Computed values

At the r2SCAN+rVV10 level, a surface O atom (bonded to 2 Al, and to Al of the adsorbate; accepting an H bond from O; level with the adsorbate-free surface's top heavy atom) beside the adsorbed product of the step O-AlMe(OiPr)* + O3 → O-AlMe(OCMe2-OOOH)* (earlier: AlMe2(OiPr) monomer binds at O-H and loses Me as CH4) on hydroxylated α-Al2O3(0001) termination with 15.3 μ-OH/nm² (adsorbate coverage of 0.73 per nm²) (remark: the product may have lower forms) shows a length of the shortest oxygen–aluminum bond of 1.80 Å, a longest O-Al bond distance of 1.92 Å, a distance from surface O to the bonded Al atom of the adsorbate of 1.77 Å and a r(H···A) as hydrogen-bond acceptor from O–H of 2.21 Å.